Formula	Space group	System	Functional	Remark	Result	experiment
rock salt SnSe	Fm-3m	-	DFT-PBEsol	-	Hill-averaged shear modulus GH 32.52 GPa; Hill-averaged Young's modulus 81.78 GPa; elastic stiffness c11 145.5 GPa; elastic stiffness c12 11.50 GPa; elastic stiffness c44 19.13 GPa; νH 0.257	SnSe (Pnma): shear modulus 9.7 GPa (ultrasonic pulse echo), Young's modulus 26.4 GPa (ultrasonic pulse echo); SnSe (α, Pnma): Poisson's ratio 0.22
orthorhombic ordered Si0.5Ge0.5	Pmma	(010) in-plane biaxial strain of +1%	DFT-PBEsol	-	lowest zone-center optical phonon frequency (negative if imaginary) 95.71 1/cm	-
CoNiGeSi	Pmm2	-	DFT-PBEsol	-	unit-cell parameter a 2.974 angstrom; lattice parameter b 3.344 angstrom; unit-cell parameter c 4.754 angstrom; calculated density 7.668 g cm⁻³; average nearest-neighbor distance ⟨dNN⟩ 2.352 angstrom; minimum first-shell distance around Co 2.328 angstrom	-
tetragonal Pb2SnTiO6 (lead tin titanium oxide)	P4/mmm	-	DFT-PBE	-	calculated VBM–CBM gap 1.71 eV	-
orthorhombic intermetallic Gd2Co3Sn5	Ibam	-	PBE+U	-	heat of formation -0.34 eV/atom	-
ScInN2	R-3m	-	DFT (LDA)	-	heat of formation -1.14 eV/atom	-
As2Sb2SeTe5	Pm	-	PBE+D3(BJ)	-	unit-cell parameter a 7.124 angstrom; lattice parameter b 4.124 angstrom; unit-cell parameter c 9.894 angstrom; calculated density 6.525 g cm⁻³; average nearest-neighbor distance ⟨dNN⟩ 2.856 angstrom; lattice parameter β (conventional cell) 103.6 degrees	-
Ge2SSe	Pmn21	+0.8% biaxial strain in the (010) plane	rev-vdW-DF2	-	d_max from Se to its first coordination shell 2.597 angstrom; strain along the (010) plane normal -0.341 %	-
orthorhombic PtNiSi2 (platinum nickel silicide)	Pmn21	at 9 GPa	DFT-PBEsol	-	unit-cell parameter a 3.450 angstrom; lattice parameter b 5.265 angstrom; unit-cell parameter c 5.659 angstrom; calculated density 10.01 g cm⁻³; average nearest-neighbor distance ⟨dNN⟩ 2.314 angstrom; minimum first-shell distance around Si 2.312 angstrom	-
θ-TaN	P-6m2	+1.6% uniaxial strain parallel to [1-100]	vdW-DF	without LO-TO splitting	highest-frequency Γ mode without LO–TO splitting 509 1/cm	-
trigonal ordered WS0.5Se1.5	P3m1	(0001) in-plane biaxial strain of -0.75%	PET-MAD-S 1.6+D3(BJ) (machine-learned potential)	-	strain-induced change in total energy 1.792 meV atom⁻¹; mean in-plane normal stress in the tension-positive convention -1.928 GPa	-
tetragonal Sr2TiSnO6 (strontium titanium tin oxide)	P4/mmm	-	vdW-DF-C09	doubtful: it includes the strain energy of another functional's geometry	heat of formation -2.96 eV/atom	-